With r2SCAN meta-GGA, we obtain for Zr$_6$SnBi$_2$ (P-62m, No. 189) a formation energy of -0.47 eV per atom. With MS0, we obtain for Fe substituting for Rh in RhAl3 (P42/mnm) (1 in 8) a density of states within about 0.4 eV of the Fermi level of 0.262 states/eV per atom. Calculations on a 2D form of SnZrO$_3$ (R-3, No. 148) (3-layer-thick film) with r2SCAN meta-GGA yield a hole mass (harmonic mean over directions) of 0.598 m_e. With r2SCAN meta-GGA, we obtain for neutral Se$_\text{S}$ (site 2 of 5) in a sheet of Hf$_2$SnS$_5$Se (27-atom host supercell, chemical potentials taken from the elemental phases) a formation energy of 0.22 eV. With WC, we obtain for Au8Cu (I4/mmm) a density of states within about 0.4 eV of the Fermi level of 0.280 states/eV per atom. Calculations on the (110) LiZrRhPb surface (F-43m, No. 216) (d$_{slab}$ = 11.5 Å) with HSE06 hybrid DFT yield a calculated smallest direct gap of 0.213 eV. Calculations on Rb3LiAg2Sb2 (Pm) with HSE06 hybrid DFT (remark: doubtful: two programs disagree under PBEsol) yield a lattice constant a of 7.014 Å. With r2SCAN meta-GGA, we obtain for Pd substituting for Rh (next to 6 Rh and 6 Ru) in Ru3RhPt (P3m1) (16.7% Pd) a density of states within about 0.4 eV of the Fermi level of 1.057 states/eV per atom. With r²SCAN+rVV10, we obtain for Al$_\text{Ni}$ in NiBiTe (Pmn2$_1$, No. 31) (1 of 8 replaced) a density of states within about 0.4 eV of the Fermi level of 0.459 states/eV per atom. With HISS, we obtain for Co3Pd (P63/mmc) a density of states within about 0.2 eV of the Fermi level of 0.328 states/eV per atom and a spin polarisation near the Fermi level of -39.46 %. With DFT (PBEsol), we obtain for Y$_\text{La}$ (site 2 of 2) in La$_6$P$_5$S (C2/m, No. 12) (1 of 18 replaced) a density of states within about 0.4 eV of the Fermi level of 0.206 states/eV per atom. Calculations on Au$_8$Al (I4/mmm, No. 139) with vdW-DF2 yield a density of states within about 0.4 eV of the Fermi level of 0.340 states/eV per atom. With HSE06 hybrid DFT, we obtain for the (110) V$_8$Co surface (I4/mmm, No. 139) (d$_{slab}$ = 12.3 Å) a density of states within about 0.2 eV of the Fermi level of 0.735 states/eV per atom. Calculations on the (010) surface of Ge3O4 (Pbam) (20.9 Å film) with MACE-MPA-0 (machine-learned potential) yield a surface energy of 0.28 J/m². Calculations on CrCu8 (I4/mmm) with MACE-MPA-0 (machine-learned potential) yield a bulk modulus of 127 GPa. With HSEsol, we obtain for YPdAs2 (C2/m) a density of states within about 0.4 eV of the Fermi level of 0.506 states/eV per atom.